## strontium- and tin-codoped wurtzite AlN, with 4.17% and 4.17% of cation sites occupied, respectively, relaxed lattice parameters and positions (zero stress), one Al₄₄Sr₂Sn₂N₄₈ SQS, no configurational averaging
DFT (LDA) results
static relative permittivity ε_r normal to c at constant strain: 8.64
ε_∥(0) for E ∥ c at fixed strain: 10.87